r²SCAN+rVV10 gives OSc₄ (space group Cmce, #64) (remark: the magnetic order is undecided) a maximum on-site magnetic moment of 0.23 μ_B, a net magnetization of 0.30 T, an absolute spin polarisation at the Fermi level of 50 % and a ferromagnetic stabilization energy relative to the lowest competing magnetic order of 3 meV per magnetic atom. DFT-HSE06 predicts that MoO₆Sn₂ (space group Cmmm, #65) has a maximum on-site magnetic moment of 1.07 μ_B, a net magnetization of 0.00 T and a ferromagnetic stabilization energy relative to the lowest competing magnetic order of -32 meV per magnetic atom. DFT-r2SCAN predicts that Sr4V4O11 (space group Pm) has a maximum on-site magnetic moment of 1.09 μ_B, a net magnetization of 0.00 T and a ferromagnetic stabilization energy relative to the lowest competing magnetic order of -6 meV per magnetic atom. r²SCAN+rVV10 predicts that BiOSc₃ (space group Pm-3m, #221) (remark: the magnetic order is undecided) has a maximum on-site magnetic moment of 0.31 μ_B, a net magnetization of 0.27 T, an absolute spin polarisation at the Fermi level of 28 % and a ferromagnetic stabilization energy relative to the lowest competing magnetic order of 3 meV per magnetic atom. DFT-r2SCAN predicts that Ba₂O₄Sc (space group I4/mmm, #139) has a maximum on-site magnetic moment of 0.29 μ_B, a net magnetization of 0.10 T and a ferromagnetic stabilization energy relative to the lowest competing magnetic order of 5 meV per magnetic atom. r²SCAN+rVV10 gives Cl₃La₃Ni (space group I4₁32, #214) a maximum on-site magnetic moment of 0.16 μ_B, a net magnetization of 0.00 T, an absolute spin polarisation at the Fermi level of 0.00 % and a ferromagnetic stabilization energy relative to the lowest competing magnetic order of -34 meV per magnetic atom. r²SCAN+rVV10 gives GaSe₂Ta₄Te₆ (space group Imm2, #44) (remark: the magnetic order is undecided) a maximum on-site magnetic moment of 0.18 μ_B, a net magnetization of 0.03 T and a ferromagnetic stabilization energy relative to the lowest competing magnetic order of 0.0 meV per magnetic atom. r²SCAN+rVV10 gives CsBiMnCl6 (space group P312) (remark: the magnetic order is undecided) a maximum on-site magnetic moment of 4.45 μ_B, a net magnetization of 0.19 T and a ferromagnetic stabilization energy relative to the lowest competing magnetic order of -1 meV per magnetic atom.